DFT results

* Y2AgO4 [I4/mmm], at 16 GPa: PBEsol relative change in volume ΔV/V0 -8.934 %
* HfSiO4 [No. 109], at 5 GPa: r2SCAN relative change in volume ΔV/V0 -1.996 %
* Al2Ga2B3As7 [No. 119], at 5 GPa: PBEsol relative change in volume ΔV/V0 -4.798 %
* ZrSnSe4 [P-4m2], at 1 GPa: PBE relative change in volume ΔV/V0 -1.804 %
* 15R-ZnS, at 3 GPa: PBEsol relative change in volume ΔV/V0 -3.359 %
* PbTiCSn [No. 156], at 8 GPa: rev-vdW-DF2 relative change in volume ΔV/V0 -8.914 %
* Sc12MnCoTe4 (scandium manganese cobalt telluride) [No. 189], at 2 GPa: PBEsol relative change in volume ΔV/V0 -2.389 %
* ilmenite-type MnSnO3, at 2.5 GPa: PBEsol relative change in volume ΔV/V0 -1.582 %
* InGaN2 [R-3m], at 4 GPa: PBEsol relative change in volume ΔV/V0 -1.899 %
* Nb4HfC2N3 [No. 160], at 16 GPa: PBEsol relative change in volume ΔV/V0 -4.559 %
* AgIn2 [R3m], at 2 GPa: PBE relative change in volume ΔV/V0 -4.129 %
* Pb2HfTiO6 [P4/mmm], at 5 GPa: PBEsol relative change in volume ΔV/V0 -2.569 %